Simulation summary

Ca2MnRh3 in R-3m / DFT-r2SCAN / net spin moment: 0.00 Bohr magnetons per atom